Calculated properties

HSE06 run on O vacancy close to the interface between SiO2 and the underlying Si3N4, 4.1 Å from interface 2 in a-SiO2, coordinated by 2 Si (remark: one site in one model; a metastable level; this method missed its lab check) finished: transition level above valence band of amorphous Si3N4 (+1/0) = 1.98 eV, transition level below conduction band of amorphous Si3N4 (+1/0) = 2.47 eV, transition level above valence band of amorphous SiO2 (+1/0) = 4.33 eV, transition level below conduction band of amorphous SiO2 (+1/0) = 3.14 eV